DFT results

| formula | symmetry | case | theory | result |
|---|---|---|---|---|
| wurtzite CdSe | P63mc | +4.5% shear, axes [11-20] and [0001] | DFT-PBEsol | energy relative to the unstrained cell 2.285 meV/atom; shear stress 0.579 GPa |
| CdHg4Se3STe | C2221 | (010) in-plane biaxial strain of +1% | PET-MAD-S 1.6 (machine-learned potential) | energy relative to the unstrained cell 0.646 meV/atom; mean in-plane stress, positive in tension 0.341 GPa |
| Ni7Ge | P-6m2 | ε_biax = +3.6% in the (0001) plane, all other strains zero | SevenNet-l3i5 (machine-learned potential) | energy relative to the unstrained cell 37.74 meV/atom; mean in-plane stress, positive in tension 13.86 GPa |
| La2TaNbO8 | P2 | +0.75% shear strain between [100] and [010] | MACE-MPA-0 (machine-learned potential) | energy relative to the unstrained cell 0.126 meV/atom; shear stress 0.381 GPa |
| Cs2LiYI6 | Fm-3m | uniaxial [110] strain of +2%, laterally clamped | DFT-r2SCAN | energy relative to the unstrained cell 1.217 meV/atom; uniaxial stress, positive in tension 0.471 GPa |
| InGeP | P3m1 | (0001) in-plane biaxial strain of -1.5% | SG4 | energy relative to the unstrained cell 5.152 meV/atom; mean in-plane stress, positive in tension -2.217 GPa |
| TiOsFeAl | F-43m | (001) in-plane biaxial strain of +2.4% | MACE-MPA-0 (machine-learned potential) | energy relative to the unstrained cell 19.25 meV/atom; mean in-plane stress, positive in tension 8.989 GPa |
| GeBi2Sb2Te7 | P-3m1 | uniaxial [11-20] strain of -2.25%, laterally clamped | DFT (LDA) | energy relative to the unstrained cell 4.628 meV/atom; uniaxial stress, positive in tension -2.174 GPa |